DFT results

Within PBEsol, Si: silicon with 2 P added and 1 Si removed, structure 40f293 is found to have an energy relative to the starting structure of -0.40 eV.
HfO2: the (−111) surface of monoclinic HfO2 with 2 F and 1 H added, structure a30c7d was studied in DFT (r2SCAN), where its energy relative to the starting structure equals -2.22 eV.